rutile-structured TiO2 with Ti-site Ge substitution (4 in 8 f.u.), one quasi-random cell, stress-free by HSE06 on r2SCAN+rVV10 geometries (remark: not checked against measurements) => excess energy over the rutile end members, 0.5 TiO2 + 0.5 GeO2 72.5 meV per formula unit